Q: What does DFT (PBEsol) give for tetragonal Ce$_2$BiO$_2$ (space group I4/mmm)?
A: The heat of formation is -2.62 eV per atom.

Q: What does MACE-MPA-0 (machine-learned potential) give for monoclinic Ta$_3$Nb$_4$VC$_5$N$_3$ (space group Cm)?
A: The heat of formation is -0.48 eV per atom.

Q: What does r2SCAN meta-GGA give for Si2CGe (space group R3m) (remark: doubtful: it includes the strain energy of another functional's geometry)?
A: The heat of formation is 0.35 eV per atom.

Q: What does PET-OMat-S (machine-learned potential) give for Re2SiGe (space group P21)?
A: The heat of formation is -0.06 eV per atom.

Task: estimate the PBE+D3(BJ) result for a free-standing 2D crystal of monoclinic ordered Bi$_2$S$_{1.5}$Se$_{1.5}$ (space group C2/m) (number of layers: 1).
Answer: heat of formation -0.37 eV per atom

Q: What does PET-OMat-S+D3(BJ) (machine-learned potential) give for monoclinic ordered Cd$_{0.5}$Zn$_{0.5}$Cl$_2$ (space group C2/m)?
A: The heat of formation is -1.33 eV per atom.

Task: estimate the r2SCAN meta-GGA result for tetragonal CaFe$_2$P$_2$ (space group I4/mmm) (remark: doubtful: it includes the strain energy of another functional's geometry).
Answer: heat of formation -0.73 eV per atom

In experiments on CdO (fcc, Fm-3m), the formation enthalpy is -258.2 kJ/mol, or -1.338 eV/atom (298 K).
Q: What does PBE+D3 give for zinc-blende cadmium oxide?
A: The heat of formation is -1.09 eV per atom.

As measured, ZnO (P63mc) has a formation enthalpy of -83.17 kcal/mol (powder, 298 K, inactive, BET 0.5 m2/g).
Q: What does DFT (PBE) give for zinc oxide (remark: doubtful: it includes the strain energy of another functional's geometry)?
A: The heat of formation is -1.41 eV per atom.

Q: What does TPSS give for orthorhombic ordered Hf$_{0.5}$Zr$_{0.5}$SO (space group Cmmm) (remark: doubtful: it includes the strain energy of another functional's geometry)?
A: The heat of formation is -2.40 eV per atom.

Q: What does PET-OMat-S (machine-learned potential) give for orthorhombic CoAuSi$_2$ (space group Pmn2$_1$)?
A: The heat of formation is -0.11 eV per atom.

Task: estimate the PET-MAD-S 1.6 (machine-learned potential) result for orthorhombic ordered Ga$_{0.5}$Al$_{0.5}$As$_{0.25}$P$_{0.75}$ (space group Fmm2).
Answer: heat of formation -0.60 eV per atom

Q: What does DFT (PBEsol) give for Al4P3As (space group Cm)?
A: The heat of formation is -0.53 eV per atom.

In experiments on Ga2O3 (C2/m), the formation enthalpy is -259.9 kcal/mol (298 K).
Q: What does DFT-LDA give for α-gallium(III) oxide (space group R$\bar{3}$c) (remark: doubtful: it includes the strain energy of another functional's geometry)?
A: The heat of formation is -2.19 eV per atom.

Task: estimate the PW91 result for orthorhombic BaSrBi (space group Imm2) (remark: doubtful: it includes the strain energy of another functional's geometry).
Answer: heat of formation -0.78 eV per atom

Task: estimate the revPBE result for monoclinic ordered Al$_{1.5}$Ga$_{0.5}$O$_3$ (space group Cm) (remark: doubtful: it includes the strain energy of another functional's geometry).
Answer: heat of formation -2.44 eV per atom